We ran r²SCAN on the (0001) surface of Ni2Cu5Sn4Sb4 (space group P-3m1) (slab: large) and found that its adsorption energy E_ads of O at the r2SCAN level is 1.19 eV.

We ran r²SCAN on a (10-10)-oriented surface of Nb2MoCN2 (space group P-6m2) and found that its specific surface energy is 2.63 J/m2.

We ran r²SCAN on YB4 (yttrium boride) (space group P4/mbm) and found that its formation energy is -0.66 eV/atom. When YB4 (P4/mbm) is measured, the formation enthalpy is -261.7 kJ/mol (UB4 type, 298 K, reaction calorimetry with Pt).

We ran HSE06 on Na2SbOF5 (space group Pmn2_1) and found that its calculated Eg is 4.73 eV.

We ran DD-r²SCANH with spin-orbit coupling on Cu5Sc3In2O10 (copper scandium indium oxide) (space group C222_1) and found that its calculated Eg is 3.48 eV.

When ThSi2-type YSi2 (space group I41/amd) is calculated with r²SCAN, the density is 4.18 g/cc, the energy above the lowest-energy combination of other phases is 78 meV per atom, the cohesive energy is 5.05 eV/atom and the Fermi-level density of states is 0.42 per eV per atom. Experimentally, YSi2 (I41/amd) has a density of 4.39 g/cm³ (tetragonal, theoretical density).

When Mo3P (molybdenum phosphide) (space group I-42m) is calculated with r²SCAN+rVV10, the magnetization M is 0.00 μB per atom.

We ran r²SCAN+rVV10 on Tl3Si26 (thallium silicide) (space group P3m1) and found that its formation energy is 0.04 eV/atom.

We ran r²SCAN+rVV10 on LiGa3Te5 (lithium gallium telluride) (space group P2_13) and found that its volume is 29.2 Å3/atom.

When Na4AgCl6 (sodium silver chloride) (space group Cc) is calculated with r²SCAN+rVV10, the volume is 23.0 Å3/atom.

We ran r²SCAN+rVV10 on ZnIn2(P2S6)2 (space group P2/c) and found that its modulus of elasticity in shear is 18 GPa and its tensile modulus is 44 GPa.

When a (110)-oriented surface of Ac3InN (actinium indium nitride) (space group Pm-3m) is calculated with r²SCAN, the work function φ is 2.39 eV.

When Cd2V2O7 (space group Fd-3m) is calculated with r²SCAN+U, the modulus of elasticity in shear is 98 GPa and the tensile modulus is 253 GPa.

When a (01-11)-oriented surface of Pt2B (platinum boride) (space group P-3m1) is calculated with vdW-DF-cx, the work function φ is 5.53 eV.

When YCu2ScTeSe3 (space group P63mc) is calculated with HSE06, the formation energy is -1.32 eV/atom.

We ran HSE06, as a correction to r²SCAN+rVV10 on a (0001)-oriented surface of BSe (space group P6_3/mmc) and found that its IP (HSE06) is 5.27 eV and its depth of the HSE06 conduction band edge below the vacuum level at the most stable surface is 3.14 eV.